With ωB97M-V//r2SCAN+rVV10, we obtain for the etch step (*Si)2(*SiH)Si(OH) + H2O(g) + H2O(g) → (*Si)(*SiH)Si(OH)2 + *SiH + H2O(g) (H2O breaking the Si-Si back bond, with a second H2O as the proton's relay) on silicon (100)-(2×1) with a single hydrogen on each dimer atom (A = 1.18 nm² per surface cell) (remark: not checked against measurements) a pre-reaction coadsorption energy of both molecules, negative when bound of -0.93 eV, an energy of reaction between the separated reactants and the separated products of -0.41 eV, a ΔE_rxn (separated reactants → separated products, most favourable site found) of -0.46 eV, a ΔE from separated reactants to adsorbed products, prior to desorption of -0.83 eV and a ΔE_des of the gaseous product of 0.42 eV.

Calculations on the etch step (*O)3Si(OH) + HF(g) + HF(g) → (*O)3SiF + HF(g) + H2O(g) (HF replacing OH, with a second HF as the proton's relay) on amorphous SiO2 with 1.4 free OH per nm² (at the Si that starts bonded to O at 1.62, O at 1.63, O at 1.65 and O at 1.66 Å, whose 1.62 Å bond breaks, 1.45 nm² cell) with rev-vdW-DF2//r2SCAN+rVV10 (remark: not checked against measurements; one patch of a glass that a learned potential made; one site of one small amorphous model; the surface is metastable, as it has a lower form) yield a ΔE_ads of the co-adsorbed reactant pair (negative if favorable) of -1.31 eV, a net energy change from isolated reactants to isolated products of -0.36 eV, a reaction energy before product desorption (relative to isolated reactants) of -0.82 eV and a total desorption energy of the two gaseous products of 0.45 eV.

Calculations on the etch step (*N)3Si(NH2) + HF(g) + H2O(g) → (*N)3SiF + H2O(g) + NH3(g) (HF replacing NH2, with H2O as the proton's relay) on amorphous Si3N4 with 4.3 NH2 and 4.3 NH per nm² (at the Si that starts bonded to N at 1.73, N at 1.73, N at 1.79 and N at 1.79 Å, whose 1.73 Å bond breaks, 1.16 nm² cell) with r2SCAN+rVV10 (remark: not checked against measurements; one patch of a glass that a learned potential made; one site of one small amorphous model; the surface is metastable, as it has a lower form) yield a ΔE_ads of the co-adsorbed reactant pair (negative if favorable) of -1.74 eV.